Computed values

[r2SCAN+rVV10//rev-vdW-DF2] Si2H6* dissociation to 2 SiH3* on Rh(111) pre-covered with 9.9 Si atoms/nm², A = 1.01 nm² (remark: not checked against measurements; the slab's lower magnetic state isn't used): surface reaction energy ΔE, each adsorbate in its own cell = -1.63 eV